Calculated properties

## OsAl (Pm-3m, no. 221), isolated [100] nanowire with a diameter of 1.17 nm, made, 24 atoms per repeat, as Al12Os12
r2SCAN results
share of the bulk's bonds lost in the ideal cut (bonds of up to 3.12 Å): 22 %
share of undercoordinated atoms in the ideal cut: 67 %

## Pt2Al3 (P-3m1, no. 164), isolated [10-10] nanowire with a diameter of 0.44 nm, made, 7 atoms per repeat, as Al4Pt3
r2SCAN results
share of the bulk's bonds lost in the ideal cut (bonds of up to 3.09 Å): 57 %
share of undercoordinated atoms in the ideal cut: 100 %

## Pd2Si (P-62m), free-standing 1.24 nm diameter [0001] nanowire, 30 atoms per repeat, as Pd20Si10
r2SCAN results
share of the bulk's bonds lost in the ideal cut (bonds of up to 3.06 Å): 21 %
share of undercoordinated atoms in the ideal cut: 57 %

## HfSi2 (Cmcm, no. 63), isolated [001] nanowire with a diameter of 1.54 nm, made, 42 atoms per repeat, as Hf14Si28
r2SCAN results
share of the bulk's bonds lost in the ideal cut (bonds of up to 3.23 Å): 15 %
share of undercoordinated atoms in the ideal cut: 55 %

## Ta (Im-3m), free-standing 1.54 nm diameter [110] nanowire, 48 atoms per repeat
r2SCAN results
share of the bulk's bonds lost in the ideal cut (bonds of up to 3.44 Å): 20 %
share of undercoordinated atoms in the ideal cut: 58 %

## Al3Hf (I4/mmm, no. 139), isolated [001] nanowire with a diameter of 0.63 nm, made, D022 structure, 16 atoms per repeat, as Al12Hf4
r2SCAN results
share of the bulk's bonds lost in the ideal cut (bonds of up to 3.33 Å): 44 %
share of undercoordinated atoms in the ideal cut: 100 %